Calculated properties

1. methylated a-SiO2 (SiOCH model) with 2.8 Si-CH3 and 1.4 OH per nm², reaction O-H* + RuO4 → O-RuO3(OH)*, 10 Pa gas pressure, 1.45 nm² cell: transition-state theory on optB88-vdW//r2SCAN+rVV10 (remark: r2SCAN+rVV10 missed its lab check on sticking probabilities; a lower, reacted state exists; one patch of a glass that a learned potential made; the slab may have a lower form; with estimated vibrations) base-10 logarithm of the unimolecular rate constant from the adsorbed state in s⁻¹ at 250 °C -0.8